Crystal; Case; Functional; Electron affinity [eV]
GaSe; 2D sheet, ε_biax = -2% in plane; DFT (PBEsol); 3.45